Simulation summary

At the transition-state theory on optB88-vdW//r²SCAN+rVV10 level, tricarbonyl(trimethylenemethane)ruthenium adsorbed on a full inhibitor layer of acetone (bound by acetone → C3H5O* + ½ H2; 3.4 per nm²) on clean (100) surface of TiN (A = 1.78 nm² per cell) (remark: not checked against measurements; its electronic state is in doubt; with estimated vibrations) shows a log10 of the first-order rate constant for molecular desorption in s⁻¹ at 150 °C of 11.2 and a log10 of the first-order rate constant for molecular desorption in s⁻¹ at 250 °C of 12.8.
According to transition-state theory on r²SCAN+rVV10, the reaction [C2H5S]* + Hf(NMe2)4 → NMe2* + [C2H5S]Hf(NMe2)3 (Hf(NMe2)4 = tetrakis(dimethylamido)hafnium) at a full inhibitor layer of diethyl disulfide (bound by Et2S2 → 2 C2H5S*; 2.7 per nm²), less one molecule per cell, on pristine W(110) (1.48 nm² supercell, gas pressure 10 Pa) (remark: not checked against measurements; an unconfirmed saddle; with estimated vibrations) has a common logarithm of the net per-site reaction rate in s⁻¹ at 150 °C, competition from other reactions ignored of -9.6, a common logarithm of the net per-site reaction rate in s⁻¹ at 250 °C, competition from other reactions ignored of -7.2 and a common logarithm of the net per-site reaction rate in s⁻¹ at 350 °C, competition from other reactions ignored of -5.6.